Calculated properties

With r2SCAN meta-GGA, we obtain for AgAuGa8 in C222 a theoretical density of 7.756 g/cm^3, an average nearest-neighbour interatomic distance of 2.612 angstrom, a cell parameter a of 5.739 angstrom, a unit cell dimension b of 12.01 angstrom, a c-axis length of 5.358 angstrom and an average nearest-neighbor distance at the 4-coordinate Ga site of 2.688 angstrom.
With r2SCAN meta-GGA, we obtain for Y3TiCo8 in R3m (at a pressure of 5 GPa) (remark: doubtful) a DOS spin polarization near E_F of -50.16 % and a maximum site-projected spin moment of 1.451 μ_B.
Calculations on TiMnO3 in R3c with DFT-LDA (remark: not the ground state) yield a computed energy gap of 0.5 eV.
With HSE06 hybrid DFT, we obtain for Sr2RuFeO6 in C2/m (under uniaxial strain of +0.5% in the [100] direction) a computed energy gap of 1.5 eV.